First-principles data

We ran WC on Ga2 Ni1 Se4 in P4̄2m and found that its net spin moment is 0.25 Bohr magnetons per atom.
When Co1 Cu1 Pt2 in Pmmm is calculated with HISS, the net spin moment is 0.69 Bohr magnetons per atom.
When corundum-type V2O3 in R-3c (-1.2% biaxial strain in the (10-10) plane) is calculated with DFT-PBEsol, the net spin moment is 0.43 Bohr magnetons per atom.
When Au2 Mg1 Mn1 N2 Pt4 in I4/mmm (fixed MgMnNi₄Au₂N₂ cell) is calculated with DFT-PBEsol, the net spin moment is 0.33 Bohr magnetons per atom.
When Cr1 Ga2 Te4 in P3̄m1 is calculated with r2SCAN+rVV10, the net spin moment is 0.54 Bohr magnetons per atom.
We ran DFT-r2SCAN on Cd1 Eu4 S1 Te4 in R3m and found that its net spin moment is 2.80 Bohr magnetons per atom.
We ran DFT-PBEsol on Hf1 Mg1 Ni1 Zn1 in F4̄3m (fixed MgHfPtZn cell) and found that its net spin moment is 0.00 Bohr magnetons per atom.
We ran HSE06+D3(BJ) on VS2 in R-3m (+0.8% biaxial strain in the (0001) plane) and found that its net spin moment is 0.33 Bohr magnetons per atom.
We ran DFT-PBEsol on Al1 Mn1 Si1 in P4₂/mmc and found that its net spin moment is 0.32 Bohr magnetons per atom.
When Co1 Fe1 Rh1 Si1 in F4̄3m (uniaxial [001] strain of +2%) is calculated with r2SCAN+rVV10, the net spin moment is 1.40 Bohr magnetons per atom.
We ran DFT-PBEsol on MgFeNi2C in P4/mmm (-0.5% uniaxial strain along [100]) and found that its net spin moment is 0.02 Bohr magnetons per atom.
When Mo3 S1 Se3 Te2 in P3m1 (fixed Zr₃SSe₃Te₂ cell) is calculated with HSE12s, the net spin moment is 0.69 Bohr magnetons per atom.
We ran DFT-HSE06 on Co4 Si1 in I4/m (-1.5% [001] uniaxial strain, lateral dimensions fixed) and found that its net spin moment is 1.37 Bohr magnetons per atom.
When Co5 Ir1 Ni3 in P31m is calculated with DFT-r2SCAN, the net spin moment is 1.35 Bohr magnetons per atom.
We ran r2SCAN+rVV10 on Cr1 F6 Y1 in Fm3̄m and found that its net spin moment is 0.38 Bohr magnetons per atom.
When Ni2 Si2 V1 in I4/mmm is calculated with HSE12s, the net spin moment is 0.43 Bohr magnetons per atom.